DFT results

With HSE06, we obtain for V_O + H near the interface of a-SiO2 on a-InGaZnO4 (0.3 Å from interface 1 on the amorphous SiO2 side) (remark: one site in one model; a nearby site is lower; a lower state of another sort isn't counted; the passivant doesn't stay bonded at the defect; its depth differs with its charge; not checked against measurements) an E_b (positive if bound) vs. interstitial H 4.1 Å into amorphous SiO2, E_F at the valence band maximum of amorphous InGaZnO4 of 0.44 eV.